Computed values

Task: estimate the r2SCAN meta-GGA result for orthorhombic Au1 Cs2 Cu1 F8 (No. 71).
Answer: nearest neighbours (Cu–F) 1.76 Å, nearest neighbours (Au–F) 1.93 Å and nearest neighbours (Cs–F) 3.00 Å

Task: estimate the r²SCAN+rVV10 result for monoclinic Ac1 Bi2 Na3 Te6 (No. 12).
Answer: nearest neighbours (Bi–Te) 3.14 Å, nearest neighbours (Na–Te) 3.15 Å and nearest neighbours (Ac–Te) 3.31 Å